MgMoN2 (P63/mmc), Sn substituting for Mo, 1 in 8; HSE06; calculated largest Eg near the Fermi energy 0.435 eV; calculated HOMO-LUMO energy gap ΔEHL 0.000 eV
CdCuNaS2 (P3m1), Ag(Cd), substitution level 1/9; HSE06; calculated largest Eg near the Fermi energy 1.380 eV; calculated HOMO-LUMO energy gap ΔEHL 0.000 eV
LuCaNaH6 (P-6), V(H)^{0} (10-fold site), supercell of 27 atoms; PBEsol; calculated largest Eg near the Fermi energy 1.919 eV; calculated HOMO-LUMO energy gap ΔEHL 0.629 eV
AlGaInSb3 (Cm); SCAN+rVV10; calculated largest Eg near the Fermi energy 0.333 eV; calculated HOMO-LUMO energy gap ΔEHL 0.333 eV
Zn2HfO4 (C2/m); r²SCANh; calculated largest Eg near the Fermi energy 4.251 eV; calculated HOMO-LUMO energy gap ΔEHL 4.251 eV
cubic perovskite strontium metasilicate, Bi(Si), substitution level 1/8; SG4; calculated largest Eg near the Fermi energy 3.399 eV; calculated HOMO-LUMO energy gap ΔEHL 0.000 eV
CuAgCs2Br6 (I4/mmm); HSE06; calculated largest Eg near the Fermi energy 2.679 eV; calculated HOMO-LUMO energy gap ΔEHL 0.467 eV
AgScNa2Cl6 (R3), Cl(i)^{0}, supercell of 30 atoms; HSE06; calculated largest Eg near the Fermi energy 3.310 eV; calculated HOMO-LUMO energy gap ΔEHL 1.006 eV; total magnetization of the cell 1 Bohr magnetons; highest spin magnetic moment among all atomic sites 0.305 Bohr magnetons